[r²SCANh] SrScAgTe₂Se in Cmc2₁, orthorhombic (remark: doubtful: it includes the strain energy of another functional's geometry): energy of mixing from SrScAgTe3 and SrScAgSe3 in the Cmcm structure = 15.46 meV/atom